First-principles data

La2Cu2GeZn [P-6m2] / PBEsol / energy of formation -0.42 eV per atom
MgCdZn3S5 [R3m], +1% uniaxial strain along [1-100] / r2SCAN / volume 21.4 Å³ per atom